Computed values

revTPSS gives Cs3RbC4O4 in Amm2 (remark: doubtful: it includes the strain energy of another functional's geometry) an E_mix (ref. CsCO and RbCO, both I4/mmm) of 4.966 meV per atom.